Calculated properties

Compound, Space group, System, Theory, Remark, Result
α-quartz SiO2, P3221, "Cu on Si's site, charge -2, spin 1/2, about C2 symmetry, nucleus: Si with 4 O at 1.59 to 1.62 Å, 5.94 Å from the atom with the most spin, mean of 2 alike", PBEsol on HSE06 geometries, the isotropic part lacks core polarization, A_iso(²⁹Si) -1.22 MHz; anisotropic HF interaction constant b for ²⁹Si (defined by A∥ = a + 2b) -0.15 MHz
LuIr2, Fd-3m, r2SCAN structure, LAK + Boltzmann transport with a constant relaxation time, the same calculation in r2SCAN missed its lab check on Hall coefficients for a constant mean free path; the mean Hall coefficient's sign depends on the scattering that is assumed, "ordinary RH (295 K, B → 0) -3.26 ×10⁻¹⁰ m³/C"